{"formula": "(100) Li2Sr2CTe surface", "sg": "Pmn2_1", "case": "6.2 Å thick film", "xc": "LDA", "electron affinity [eV]": 3.03}
{"formula": "Te5Se3", "sg": "Pm-3m", "xc": "PET-OMAD-S (machine-learned potential)", "remark": "doubtful: the cell and its end members may not have kept one structure", "energy of mixing from Te and Se in the Pm-3m structure [meV/atom]": -9.520}
{"formula": "(11-20) RuIr surface", "sg": "P-6m2", "case": "8.1 Å thick film", "xc": "PBEsol", "mean distance to the nearest neighbour [Å]": 2.571, "distance between the film's outermost nuclei [Å]": 6.518, "shortest distance between two atoms [Å]": 2.568}
{"formula": "NbWMo2S8", "sg": "P1", "case": "neutral sulfur monovacancy (V_S) (site 6 of 8), simulation box of 24 atoms", "xc": "LDA", "density of states within about 0.4 eV of the Fermi level [states/eV per atom]": 0.244}